Computed values

formula; symmetry; case; method; remark; ionization potential (IP) [eV]
Cu1 Nd3 S7 Sn1(0001) surface; P6_3, hexagonal; top layer a half-occupied layer of S, then Cu, from the bulk band edges; hybrid DFT (HSE06); 4f levels left out; 5.72
Al1 Cr3 S8 V1(11-20) surface; R3m, rhombohedral; top layer a half-occupied layer of Cr2S4, then AlCrVS4, from the bulk band edges; DFT (r2SCAN); -; 6.02